We ran DFT-PBE on the (010) surface of Ta2O5 (tantalum pentoxide) (Cmmm) (film thickness 19.7 Å) and found that its ionisation energy is 5.6 eV.

When the (11-20) surface of BiLi2NbO6 (R-3) (film thickness 5.2 Å) is calculated with DFT-PBEsol, the ionisation energy is 6.8 eV.